ωB97M-V/SMD//B3LYP-D4 with no outer waters predicts that [Ce(NH2O)(H2O)6]2+ (solvent: water) (distorted dodecahedral, doublet, ligand bound by 1 O on N and 1 amine N; ligand, in any protonation state: hydroxylamine) has a Wiberg bond order from Ce to the ligand's O on N of 0.72, a Wiberg bond order from Ce to the ligand's amine N of 0.37, a lowest Wiberg bond order from Ce to water of 0.27 and a highest Wiberg bond order from Ce to water of 0.30.